Computed values

| Crystal | Case | Functional | Remark | Initial-state contribution to the O 1s binding energy shift from the average over O atoms in the defect-free film [eV] | Initial-state O 1s core-level binding energy shift relative to the same atom in the defect-free structure [eV] |
|---|---|---|---|---|---|
| InGaZnO₄ (amorphous) | O atom (bonded to 1 In and 2 Ga; 3.39 Å from the defect) at interstitial H (charge -1; as H on metal; nearest metals In at 1.7 Å, Ga at 1.9 Å, Ga at 2.9 Å, In at 3.4 Å and In at 3.5 Å) | r2SCAN | not checked against measurements; a learned potential made the glass; usually not the lowest form at this charge; without the cell's charged background, about 0.2 eV higher per unit of positive charge; with the core hole its sign may differ | -0.64 | -0.09 |
| Ga-Zn-O in the amorphous phase (Ga:Zn at. ratio 1:1) | O atom (bonded to 2 Ga and 1 Zn; 3.44 Å from the defect) at an O vacancy holding one H (charge +1; as H on metal; the missing O was bonded to 2 Ga and 1 Zn; nearest metals Zn at 1.9 Å, Ga at 2.1 Å, Ga at 2.2 Å, Ga at 3.2 Å and Zn at 3.2 Å) | r2SCAN | not checked against measurements; a learned potential made the glass; without the cell's charged background, about 0.2 eV higher per unit of positive charge; with the core hole its sign may differ | -0.01 | -0.08 |
| non-crystalline In–Ga–Zn oxide with [In]:[Ga]:[Zn] = 1:3:2 | O atom (bonded to 1 Ga and 2 Zn; 3.01 Å from the defect) at an O vacancy holding one H (charge -1; as H on metal; the missing O was bonded to 2 In and 1 Ga; nearest metals Ga at 1.8 Å, In at 1.8 Å, In at 2.0 Å, Ga at 3.2 Å and Ga at 3.2 Å) | r2SCAN | not checked against measurements; a learned potential made the glass; it may ionize in a larger cell; metals trap two of the electrons, and in HSE06 such forms are almost never as stable as charge +1; without the cell's charged background, about 0.2 eV higher per unit of positive charge; with the core hole its sign may differ | -0.46 | -0.04 |